First-principles data

Formula	Symmetry	Case	Method	Remark	Result
ordered Mg$_{0.2}$Cd$_{0.8}$O	I$\bar{4}$	-	MACE-MPA-0 (machine-learned potential)	without LO-TO splitting	maximum zone-center phonon frequency (no LO-TO splitting) 476 1/cm
SrHfCu2Sb4	P4mm	-	PBE	-	ΔH$_f$ -0.36 eV per atom
C1 O8 Si3	Fmm2	-	PBE	-	m$_e$* 0.63 m0
Pb6 Se1 Te5	P2/m	-	PBE	without LO-TO splitting	maximum zone-center phonon frequency (no LO-TO splitting) 116 1/cm
TaSi5C6	P3m1	-	PET-OMat-S (machine-learned potential)	-	mean atomic volume 11.1 A^3/atom
Pd3 Rb2 Se4	Fddd	+0.5% strain applied along the [010] axis	HSE06	-	theoretical band gap 1.69 eV
Ag1 Nb1 S3	R3c	+2.4% strain applied along the [1$\bar{1}$00] axis	PBEsol	-	energy difference ΔE with respect to the unstrained lattice 1.989 meV atom⁻¹; uniaxial stress (tension positive) 1.512 GPa
O4 Si1 Ti1	Cmmm	+2.4% strain applied along the [100] axis	rigid-ion Morse (force field)	-	mean atomic volume 9.5 A^3/atom
N3 Sc2 Y1	P$\bar{3}$m1	-	PET-MAD-S 1.6 (machine-learned potential)	-	mean atomic volume 12.4 A^3/atom
Ca2 Ge3 Pb3	P$\bar{4}$m2	-	PBEsol	-	mean atomic volume 24.2 A^3/atom
Ag1 B2 Na1 Se4	I422	-	PBE+D3(BJ)	doubtful: it includes the strain energy of another functional's geometry	ΔH$_f$ -0.24 eV per atom
Co3 Ni1 Si8	R$\bar{3}$m	+1% strain applied along the [11$\bar{2}$0] axis	PBE	-	mean atomic volume 13.0 A^3/atom